Simulation summary

Compound; Symmetry; Functional; Result
C3 Sc4 Sn3 V2; C2/c; r²SCAN; "absolute value of the spin moment μ_S at the V site (SOC included) 0.38 μ_B; net spin moment with SOC 0.83 μB per formula unit"
Ag1 Pt2 Rh1; P4/mmm; r²SCAN; "absolute value of the spin moment μ_S at the Rh site (SOC included) 0.96 μ_B; absolute value of the spin moment μ_S at the Pt site (SOC included) 0.29 μ_B; net spin moment with SOC 1.51 μB per formula unit"
TlCuTcF6; P312; r²SCAN; "absolute value of the spin moment μ_S at the Tc site (SOC included) 1.68 μ_B; net spin moment with SOC 2.99 μB per formula unit"
Tl2OsBr4Cl2; C2/m; r2SCAN+rVV10; absolute value of the spin moment μ_S at the Os site (SOC included) 1.04 μ_B